{"compound": "K2S2", "space_group": "Cmce, no. 64", "method": "r2SCAN+rVV10", "bulk modulus [GPa]": 18}
{"compound": "Na3AuO2", "space_group": "Ibam, no. 72", "method": "DFT (r2SCAN)", "bulk modulus [GPa]": 59}
{"compound": "Cs6HfTeF8", "space_group": "Fm-3m, no. 225", "method": "hybrid DFT (HSE06)", "calculated least direct gap [eV]": 2.87}
{"compound": "MgCd4Te5", "space_group": "I-4m2", "system": "Na on Cd's site", "method": "r2SCAN+rVV10, against HSE06's band edges", "defect's deepest level, from the nearer band edge [eV]": 0.25, "dopant acceptor level above the valence-band top [eV]": 0.25}
{"compound": "V2O5", "space_group": "Pnma, no. 62", "method": "the study of doping limits (r2SCAN+rVV10, against HSE06's band edges)", "n-type doping limit below the conduction-band bottom [eV]": -0.27, "p-type doping limit above the valence-band top [eV]": 1.92}
{"compound": "Cu5Ga3Te6I2", "space_group": "I-43m, no. 217", "method": "r2SCAN+rVV10", "calculated band gap [eV]": 0.85}
{"compound": "CaBe13", "space_group": "Fm-3c, no. 226", "method": "DFT (r2SCAN)", "calculated band gap [eV]": 0.00}
{"compound": "HfTi2Nb2Sn2B8", "space_group": "P-6m2, no. 187", "method": "DFT (r2SCAN)", "net magnetic moment [μB/atom]": 0.00}
{"compound": "AlTaO4", "space_group": "Pbcn", "system": "(010) surface", "method": "DFT (r2SCAN)", "surface energy [J/m2]": 1.40}
{"compound": "CaNb3C4", "space_group": "R-3m", "method": "DFT (r2SCAN)", "calculated band gap [eV]": 0.00}
{"compound": "CsCa2NH2", "space_group": "P-3m1, no. 164", "system": "(0001) slab", "method": "r2SCAN+rVV10", "surface energy [J/m2]": 0.42}
{"compound": "NaLiBe3O4", "space_group": "I4/m", "method": "DFT (r2SCAN)", "net magnetic moment [μB/atom]": 0.00}